First-principles data

Crystal  Method  Minimum adatom–Cu distance at the TS of the lowest-barrier hop [Å]  Δz from the clean surface's topmost atom, at the saddle point of the hop with the lowest activation energy [Å]  q_Bader at the saddle point of the easiest hop [e]  Hirshfeld spin moment (absolute value) of the diffusing adatom at the top of the lowest hopping barrier [μ_B]
single Co atom adsorbed on Cu(100)  r2SCAN+rVV10  2.30  1.81  0.16  2.16